First-principles data

compound & functional & remark & result \\
\hline
HfS2 on Mo0.75W0.25Se2 & HSE06 with r2SCAN's spin-orbit shift & - & calculated Eg(Mo₀.₇₅W₀.₂₅Se₂) 1.78 eV; calculated Eg(HfS₂) 2.01 eV \\
Fm-3m Fe3Si(111) on Fm-3m CaF2(111) & r2SCAN+rVV10 with HSE06 band edges & this method failed a lab check: a barrier's change between two metals on one substrate & Schottky barrier Φn 2.47 eV; Schottky barrier Φp 7.02 eV \\